Simulation summary

- AlB$_2$N$_3$ [Cmc2$_1$]: PET-OMAD-S (machine-learned potential) formation energy -1.26 eV per atom
- VP$_2$S$_6$ [R3]: rev-vdW-DF2 formation energy -0.48 eV per atom
- FeNi$_3$Pt$_4$ [I4/mmm]: r2SCAN meta-GGA (remark: doubtful: it includes the strain energy of another functional's geometry) formation energy -0.21 eV per atom
- NiPbTeO$_6$ [P312]: r2SCAN meta-GGA formation energy -1.18 eV per atom